DFT results

Q: What does HSE06 give for S on O's site in monoclinic ZrO2 (P21/c) (charge -1, spin 1/2, on the O site with 3 Zr at a mean 2.09 Å, about C1 symmetry, nucleus: Zr with 7 O at 2.03 to 2.32 Å, 4.0 Å from the atom with the most spin) (remark: hardly checked against measurements for such a metal; much of the isotropic part may be the PAW potential's error; the isotropic part is numerically unsure by about 3 MHz; the orbital term is left out, and may be large; the isotropic part lacks core polarization)?
A: The ⁹¹Zr isotropic hyperfine coupling constant is 3.65 MHz.